Calculated properties

[harmonic transition-state theory on optB88-vdW//rev-vdW-DF2] reaction Ru(C2H5)Cp(CO)2* → Ru(CH3CH)Cp(CO)2* + H* on Ru(0001) precovered with 7.5 H per nm², cell cross-section 1.59 nm^2 (remark: the same calculation in rev-vdW-DF2 missed its lab check on clean surfaces' barriers; may be too fast, as any rise to the separated fragments isn't counted): log10 kf(200 °C) in s⁻¹ = 11.2, log10 kf(300 °C) in s⁻¹ = 11.5, log10 kf(400 °C) in s⁻¹ = 11.8, log10 of the probability of reaction per impinging gas molecule at 300 °C, provided the layer does not block it = 0.0